Simulation summary

Task: estimate the r²SCAN result for GaPd$_{3}$Ba [Cm, no. 8].
Answer: V/N 20.6 Å³/atom